reaction Ir(C2H4)2(acac)* → Ir(C2H4)2* + acac* on Ir(211) precovered with 4.4 Al per nm², 1.82 nm² cell, acac: acetylacetonate; optB88-vdW//rev-vdW-DF2 (remark: the same calculation in rev-vdW-DF2 missed its lab check on clean surfaces' barriers; an adsorbed state may be short-lived; the barrier may be far too high, as the path may not begin at the reactant's lowest pose; no saddle was found on the path); energy of the proposed path's top above the adsorbed reactant: 0.43 eV
O₂* splitting into 2 O* on Ru(0001) precovered with 1.3 hfac per nm², 1.59 nm² cell, hfac: hexafluoroacetylacetonate; RPBE//rev-vdW-DF2 (remark: an adsorbed state may be short-lived; it may split as it lands; no saddle was found on the path; the top lies below the separated reactants or products); energy of the proposed path's top above the adsorbed reactant: -0.01 eV